Calculated properties

At the HSE06 level, a complex of a phosphorus-site vacancy and magnesium at the indium position in zinc blende InP (F-43m) (charge +1, spin 1/2, about C3v symmetry) (remark: this charge is never the stable one) shows an integrated spin density summed over all In sites of 0.67 electrons, an integrated spin density summed over all Mg sites of 0.05 electrons and an integrated spin density summed over all P sites of 0.28 electrons.
At the HSE06 level, a complex of an indium-site vacancy and tungsten at the indium position in bixbyite In2O3 (charge +1, spin 1/2, on the In site with 6 O at a mean 2.18 Å and the In site with 6 O at a mean 2.19 Å, about C1 symmetry) (remark: this charge is never the stable one) shows an integrated spin density summed over all In sites of -0.02 electrons, an integrated spin density summed over all O sites of 1.02 electrons and an integrated spin density summed over all W sites of 0.00 electrons.